First-principles data

zinc-blende GaAs (F-43m), N on As's site next to Sn on Ga's site, charge 0, C3v symmetry by RPBE at r2SCAN's lattice => mean distance from N to 3 Ga neighbours (for the defect's N, 64-site cell, one k-point) 2.053 Å
gallium monophosphide, N on the P site neighboring a Ga-site vacancy, defect charge -1, point group C3v by RPBE at r2SCAN's lattice (remark: the cell may be too small) => mean distance from N to 3 Ga neighbours (for the defect's N, 64-site cell, one k-point) 1.924 Å